With r2SCAN meta-GGA, we obtain for a neutral v_O center in Hf₂SrO₅ (Amm2) (O-rich) a defect formation energy of 7.2 eV.
With r2SCAN meta-GGA, we obtain for Ta₃GaAg₄O₁₂ (P2₁/m) a magnetic moment per atom of 0.1 μB per atom.
With HSE06 hybrid DFT, we obtain for Nb₃ScBa₃O₁₂ (R3̄m) a formation energy per atom of -3.1 eV/atom.
With r2SCAN meta-GGA, we obtain for Al₄V (P2₁/m) a formation energy ΔEcp relative to the most competing phases of 42 meV per atom, an atomization energy per atom of 4.04 eV/atom and a DOS at the Fermi level of 0.21 per eV per atom.
With DFT (PBEsol), we obtain for CsNO3 (Pa-3) a shear modulus μ of 5 GPa and a Young's modulus E of 14 GPa.
With r2SCAN meta-GGA, we obtain for half-Heusler NiScSb an atomic volume of 19 Å^3/atom.
Calculations on AlMg₂NaB₄ (P6₃/mmc) (face: (0 0 1)) with a learned potential, on slabs that it relaxed and DFT didn't yield an area-weighted surface energy of the Wulff shape (MLIP-relaxed slabs, no DFT relaxation) of 0.93 J/m², a percentage area of the dominant form in the equilibrium habit, from slabs optimised with a machine-learned interatomic potential and not DFT of 46 %, an equilibrium morphology flatness from MLFF-optimised slabs without DFT re-optimisation of 2.45, an elongation of the equilibrium crystal shape from slabs relaxed with a machine-learned potential rather than DFT of 1, an equilibrium morphology sphericity (slabs optimised by ML potential, not by DFT) of 0.82 and a relative area of the {001} form in the equilibrium morphology (slabs optimised with a machine-learning force field, not by DFT) of 46 %.
With r2SCAN meta-GGA, we obtain for the (110) surface of MgIn2O4 (P4122) a surface energy of 1.1 J/m².
With HSE06 hybrid DFT, we obtain for AcLi₃N₂ (Ia3̄) a calculated Eg^dir of 2.05 eV.
With r2SCAN meta-GGA, we obtain for the (110) surface plane of PdBaSe₂ (Cmcm) an ionization potential (IP) of 3.7 eV.
Calculations on Zn₁₈PaLa₁₇Si₁₈ (P6̄2m) with r2SCAN meta-GGA yield a formation energy per atom of -0.7 eV/atom.
With r2SCAN+U+rVV10, we obtain for V₂CuF₁₂ (P1̄) (remark: the magnetic order is undecided) a magnetic moment per atom of 0.0 μB per atom.
Calculations on Rb3Bi7O9Te3 (P63) with GLLB-SC yield a calculated GLLB-SC direct–fundamental gap difference of 0.03 eV.
Calculations on BeZnSe₂ (Pmn2₁) with r2SCAN+rVV10 yield a shear modulus μ of 38 GPa and a Young's modulus E of 98 GPa.
Calculations on the (001) surface of Mn4FeCo3 (Immm) with r2SCAN meta-GGA yield a surface energy of 2.2 J/m².
Calculations on Hf₆Sc₃Hg₄N₈ (P3̄m1) with r2SCAN meta-GGA yield an atomic volume of 14 Å^3/atom.